Within rev-vdW-DF2, the band of the O-H stretch of hydrogen-bonded OH bonded to Si (the lower in wavenumber of 2 such; one mode per cell) at the reacting site after the step O-H* + SiMe3(NMe2) → O-SiMe3* + HNMe2 on α-quartz SiO2(0001), geminal silanol density 9.7 nm⁻² (supercell cross-section 1.4 nm²) (remark: not checked against measurements; the product may have lower forms) is found to have an out-of-plane IR intensity per cell of 6.5 km/mol.
Within LAK on r2SCAN geometries, an O atom (bonded to 3 In and 1 Ga; 2.53 Å from the defect) at an O vacancy (charge +2; the missing O was bonded to 3 In and 1 Ga; nearest metals In at 2.0 Å, In at 2.1 Å, Ga at 2.3 Å, In at 2.5 Å and Ga at 3.3 Å) in a-InGaO (In:Ga = 1:1) (remark: such values missed their lab check; a learned potential made the glass) is found to have an electric quadrupole coupling constant C_Q of the O-17 nucleus of -2.48 MHz.